| Compound | Space group | Theory | Remark | Formation energy referenced to the C2/m phases of MoP$_2$ and MoAs$_2$ [meV/atom] |
|---|---|---|---|---|
| As1 Mo2 P3 | Cm | LAK | doubtful: it includes the strain energy of another functional's geometry | 29.64 |
| MoAsP | Cm | optB88-vdW | doubtful: it includes the strain energy of another functional's geometry | 24.69 |